DFT results

TaSnSe4, sheet by GGA-PBE → calculated energy band gap 0.00 eV
RhNiAl2 (P4/mmm) by LDA (VWN) → calculated energy band gap 0.00 eV